atomic H adsorbed on Al/Rh-terminated RhAl(110) precovered with 3.0 CH2CHCH2 per nm², 1.01 nm² cell by RPBE//rev-vdW-DF2 (remark: the same calculation in rev-vdW-DF2 missed its lab check on clean surfaces) => formation energy w.r.t. H2 gas -0.40 eV, change in adsorbate binding energy from the clean surface (positive = weakened, negative = strengthened) -0.03 eV